Computed values

BiSbTe3 (Pmn2_1), freestanding sheet, 1 layer thick; HSE06+D3; ionization potential: 5.30 eV
TiSiO4 (P-42_1m), (100) surface, 10.9 Å thick; hybrid DFT (HSE06); ionization potential: 8.79 eV
Sr2ZnNAs (P2_1/m), (010) surface, 8.0 Å thick; DFT (r2SCAN); ionization potential: 3.56 eV
ordered Mg0.2Cd0.4Zn0.4Se (R3m), (11-20) surface, 4.1 Å thick; optPBE-vdW; ionization potential: 6.03 eV
ZrBrCl (R3m), sheet, 2 layers; N12-SX (remark: doubtful); ionization potential: 4.23 eV
ordered Ga0.4Al0.6As0.6Sb0.4 (Imm2), (010) surface, 8.3 Å thick; DFT-PBEsol; ionization potential: 4.79 eV
BaTiO3 (C2/c), (001) surface, 11.9 Å thick; hybrid DFT (HSE06); ionization potential: 6.49 eV
barytocalcite Ba0.5Ca0.5CO3, (010) surface, 10.4 Å thick; DFT (r2SCAN); ionization potential: 6.28 eV